Zn substituting for Ni (site 2 of 3) in Sr2Ni4Ga3Sn (C222) (1 in 12) was studied in BLYP, where its DOS within ~0.4 eV of E_F equals 0.593 states/eV per atom.
Within r2SCAN meta-GGA, a hafnium-on-zirconium substitution in Zr₂FeAl₃ (No. 166) (1 out of 8) is found to have a DOS within ~0.4 eV of E_F of 0.705 states/eV per atom, a spin polarisation near the Fermi level of 6.62 %, a net spin magnetic moment per cell of 6.669 Bohr magnetons and a largest atomic spin magnetic moment of 2.632 Bohr magnetons.
Within r2SCAN meta-GGA, a strontium-on-yttrium substitution in YB₂C₂ (No. 140) (1 out of 8) is found to have a DOS within ~0.4 eV of E_F of 0.158 states/eV per atom.
NbCoP (No. 157) was studied in r2SCAN meta-GGA, where its DOS within ~0.4 eV of E_F equals 0.708 states/eV per atom.